interstitial N at the coincidence interface of B20 CoSi(001) with Ti(0001), one solute atom per 1.15 nm², with Ti strained 3.4% and -0.5% to fit a 6:15 surface-cell match at 0° rotation
functional: DFT (r2SCAN)
remark: this method missed its lab check; an idealized interface, with no sites tried inside the Ti; the partner has distorted; the host has moments that may be an artifact; the interface was relaxed in a higher electronic state; the conductor would break within itself first
Rice-Wang change in work of separation per solute atom, solute on the Ti fracture surface (negative if embrittling): -0.67 eV
ΔW_sep per unit area, solute staying with the Ti slab on separation: -0.09 J/m^2

O-doped (11-21)[1-100] symmetric tilt GB in hcp Ti, areal solute density 1/0.74 nm⁻²
functional: RPBE
remark: only its sign in r2SCAN was checked against measurements; the host has moments that may be an artifact
Rice-Wang strengthening energy per solute atom (positive = strengthening, negative = embrittling), solute in its most stable site on either fracture surface: -0.28 eV

B segregated at the Σ3 (111)[1-10] symmetric tilt grain boundary in fcc Cu, areal solute density 1/0.66 nm⁻²
functional: DFT (r2SCAN)
remark: only its sign was checked against measurements
Rice-Wang change in cleavage work per impurity atom (negative when embrittling), impurity left in place on cleavage: -0.37 eV
change in the Griffith work of interfacial separation due to the solute (solute left at the site where cleavage finds it): -0.09 J/m^2

interstitial B at the metastable form of the coincidence interface of Al-terminated θ-CuAl2(001) with N-terminated WC-type TaN(0001), one solute atom per 1.08 nm², matched at 3:15 surface cells, rotated by 15°, TaN strained by 0.1% and -3.7%
functional: DFT-PBEsol
remark: the same calculation in r2SCAN missed its lab check; an idealized interface, with no sites tried inside the TaN; the clean interface may be only metastable; a lower structure may exist; the fracture surfaces are metastable; the conductor would break within itself first
ΔW_sep per solute atom (Rice-Wang), solute on the CuAl2 fracture surface, negative for embrittlement: -0.21 eV

N at the [-111] Σ13 (431) symmetric tilt grain boundary in bcc Mo, areal solute density 1/1.01 nm⁻²
functional: DFT (r2SCAN)
remark: only its sign was checked against measurements
Rice-Wang change in cleavage work per impurity atom (negative when embrittling), impurity left in place on cleavage: -0.54 eV
change in the Griffith work of interfacial separation due to the solute (solute left at the site where cleavage finds it): -0.09 J/m^2

Cl-for-Ti substitution at the (131) twin interface in TiSi2 with the C54 structure, solute coverage of one atom per 0.73 nm², a < b < c setting
functional: DFT-PBEsol
remark: not checked against measurements; a lower, rearranged form isn't counted
Rice-Wang strengthening energy per solute atom (positive = strengthening, negative = embrittling), solute in its most stable site on either fracture surface: -4.37 eV

Co-doped (11-23)[1-100] symmetric tilt GB in hcp Ru, areal solute density 1/0.83 nm⁻²
functional: DFT-PBEsol
remark: only its sign in r2SCAN was checked against measurements
Rice-Wang strengthening energy per solute atom (positive = strengthening, negative = embrittling), solute in its most stable site on either fracture surface: -0.26 eV

S at the coincidence interface of Cu(111) with C-terminated 3C-SiC(-1-1-1), one solute atom per 0.72 nm², matched at 13:9 surface cells, rotated by 13.9°, SiC strained by -1.4% and -1.4%
functional: DFT (r2SCAN)
remark: this method missed its lab check; an idealized interface, with no sites tried inside the SiC; includes a transfer of charge that parted faces wouldn't have
ΔW_sep per solute atom (Rice-Wang), solute on the SiC fracture surface, negative for embrittlement: -0.51 eV
ΔW_sep/A, solute on the SiC fracture surface: -0.11 J/m^2

Ti_Al at the NiAl(110)/α-quartz SiO2(0001) coincidence interface with O-terminated SiO2, area per solute 1.74 nm², supercell with 15:8 surface cells, rotation angle 30°, in-plane strains in SiO2 of 2.9% and 0.8%
functional: RPBE
remark: the same calculation in r2SCAN missed its lab check; an idealized interface, with no sites tried inside the SiO2; the partner has distorted; the conductor would break within itself first; the fracture surfaces are metastable; the bare oxygen-rich face may have a lower form
ΔW_sep per solute atom (Rice-Wang), solute on the NiAl fracture surface, negative for embrittlement: 0.84 eV

Al at the Σ11 (113)[1-10] symmetric tilt grain boundary in fcc Ir, one solute atom per 0.86 nm²
functional: RPBE
remark: only its sign in r2SCAN was checked against measurements
Rice-Wang change in cleavage work per impurity atom (negative when embrittling), impurity left in place on cleavage: -0.18 eV

interstitial C at the coincidence interface of C54 TiSi2(001) with Ru(0001), one solute atom per 0.79 nm², matched at 1:3 surface cells, rotated by 29.9°, Ru strained by 2% and 1.4%, with a the shortest axis and c the longest
functional: DFT-PBEsol
remark: the same calculation in r2SCAN missed its lab check; an idealized interface, with no sites tried inside the Ru; the conductor would break within itself first
ΔW_sep per solute atom (Rice-Wang), solute on the TiSi2 fracture surface, negative for embrittlement: -1.46 eV

Si at the Σ5 (001) twist grain boundary in fcc Rh, one solute atom per 0.72 nm²
functional: DFT-PBEsol
remark: only its sign in r2SCAN was checked against measurements
Rice-Wang strengthening energy per solute atom (positive = strengthening, negative = embrittling), solute in its most stable site on either fracture surface: -0.08 eV